[GGA-PBEsol] tetragonal Ag6SrAs2 (P4/mmm), neutral vacant As site (VAs), calculated in a cell of 36 atoms: density of states within about 0.4 eV of the Fermi level = 0.302 states/eV per atom
[PET-OMAD-S (machine-learned potential)] monoclinic ordered MgGeSb0.5AsP0.5 (C2): volume = 25.3 Å³/atom
[HSE] ullmannite-type IrSbSe (P213), Ge substituting for Sb, 1 in 8: calculated widest gap near the Fermi level = 1.826 eV, calculated gap between filled and empty levels = 0.000 eV
[MACE-MPA-0 (machine-learned potential)] monoclinic Sn2Pd5 (C2/c), In incorporated on the Sn sublattice (InSn), substitution level 1/8: substitution energy = 0.12 eV
[r²SCAN] monoclinic ordered InAl0.5Ga0.5O3 (Cm) (remark: doubtful): hole mass (harmonic mean over directions) = 1.577 m_e
[r²SCAN] monoclinic Ge5Te6(110) surface (C2/m), slab thickness = 11.6 Å: surface energy = 0.11 J/m2
[r²SCAN] rhombohedral Pb3Ba(0001) surface (R-3m), slab thickness = 5.7 Å: work function = 2.62 eV
[rev-vdW-DF2] hexagonal iron diboride (P63/mmc): density of states within about 0.2 eV of the Fermi level = 0.460 states/eV per atom
[r²SCAN] hexagonal Ni2PdCo3(11-20) surface (P-6m2), slab thickness = 3.8 Å: work function = 4.41 eV
[mBEEF] Fe2Pt3 (Fdd2), (100) surface, 9.2 Å film: density of states within about 0.2 eV of the Fermi level = 0.684 states/eV per atom, spin polarisation near the Fermi level = -47.31 %, largest spin moment on one atom = 3.385 μB
[r²SCAN] cubic Mn2CrSi (Fm-3m), Ti incorporated on the Mn sublattice (TiMn), substitution level 1/16: lattice constant a = 5.581 Å, mean distance from the doped site to its 8 nearest neighbours = 2.495 Å, change in volume per atom = 1.745 %
[r²SCAN] tetragonal RuNiCaGe2 (I-4m2), Cu incorporated on the Ru sublattice (CuRu), substitution level 1/5: lattice constant a = 4.054 Å, lattice constant c = 10.38 Å, mean distance from the doped site to its 4 nearest neighbours = 2.379 Å, change in volume per atom = -0.327 %
[vdW-DF-cx] body-centered cubic vanadium, substitutional Bi atom (Bi_{V}), substitution level 1/32 (remark: doubtful: it includes the strain energy of another functional's geometry): substitution energy = 0.63 eV
[r²SCAN+SOC] orthorhombic Au2Y7Te2 (Imm2): density of states within about 0.4 eV of the Fermi level = 0.832 states/eV per atom
[HSE] tetragonal Si4CGe3 (P-4m2), P incorporated on the Ge sublattice (PGe) (site 1 of 2), substitution level 1/12 (remark: doubtful: it includes the strain energy of another functional's geometry): substitution energy = -0.31 eV
[GGA-PBEsol] La2CdZnSbPO2 (I212121): mean distance from P to its 4 nearest neighbours = 2.594 Å
[HSE] trigonal Zr3Sc2N4 (P-3m1), Ti incorporated on the Sc sublattice (TiSc), substitution level 1/8: density of states within about 0.4 eV of the Fermi level = 0.275 states/eV per atom, spin polarisation near the Fermi level = -2.41 %, largest spin moment on one atom = 0.045 μB
[LDA] tetragonal CrMoTa4(110) surface (P4/mmm), slab thickness = 11.2 Å (remark: doubtful: it includes the strain energy of another functional's geometry): surface energy = 2.85 J/m2
[MACE-MPA-0 (machine-learned potential)] rhombohedral copper(I) nitrate (R-3c), P incorporated on the N sublattice (PN), substitution level 1/8: substitution energy = -4.91 eV
[LDA] orthorhombic ordered Mg0.1Cd0.1Zn0.8O (Cmmm) (remark: doubtful: it includes the strain energy of another functional's geometry): energy of mixing from MgZn4O5 and CdZn4O5 in the I4/mmm structure = 8.928 meV/atom
[optPBE-vdW] hexagonal Ir6HfSi4 (P-6m2), neutral Hf on the Ir site (HfIr) (11-fold site), calculated in a cell of 33 atoms: density of states within about 0.4 eV of the Fermi level = 0.373 states/eV per atom
[HISS] orthorhombic MoTiSi(001) surface (Pnma), slab thickness = 16.1 Å: density of states within about 0.2 eV of the Fermi level = 0.438 states/eV per atom
[SevenNet-0 (machine-learned potential)] tetragonal PdMgSrSi2 (I-4m2), neutral Pd on the Si site (PdSi), 25-atom cell, μ_i = μ_i(pure element): formation energy = -0.43 eV
[HSE] monoclinic Pb3S2Se (P21/m): calculated smallest direct gap = 0.875 eV
[r²SCAN] Cs2SrCdCl6 (Fm-3m), neutral Sr vacancy, 40-atom cell: calculated widest gap near the Fermi level = 4.820 eV, calculated gap between filled and empty levels = 0.000 eV
[HSE03] monoclinic Ag5Te2Se(010) surface (C2/c), slab thickness = 13.4 Å: calculated band gap = 0.00 eV
[r²SCAN+rVV10] rhombohedral SnSr4O6 (R-3c), Pb incorporated on the Sn sublattice (PbSn), substitution level 1/4: substitution energy = 2.76 eV
[optB88-vdW] tetragonal Pd5ScAs (P4/mmm), Ga incorporated on the As sublattice (GaAs), substitution level 1/4 (remark: doubtful: it includes the strain energy of another functional's geometry): substitution energy = -0.73 eV
[GGA-PBEsol] orthorhombic MnInScSe3 (Cmcm) (remark: not the ground state): volume = 22.5 Å³/atom
[HSE] MnP-type PdGe (Pnma): density of states within about 0.2 eV of the Fermi level = 0.197 states/eV per atom
[r²SCAN] monoclinic Pt2Nb3TiTa2 (C2): mean distance from Ta to its 14 nearest neighbours = 2.988 Å, mean distance from Ti to its 14 nearest neighbours = 2.988 Å
[TM] trigonal Bi2SrO6 (P-31m), Ti incorporated on the Bi sublattice (TiBi), substitution level 1/6: substitution energy = -4.45 eV